At the DFT (PBEsol) level, Ca4PdIn in C2/c shows a mean atomic volume of 29.3 A^3/atom.
According to r2SCAN+rVV10, HfSe in I4_1md has a mean atomic volume of 19.2 A^3/atom.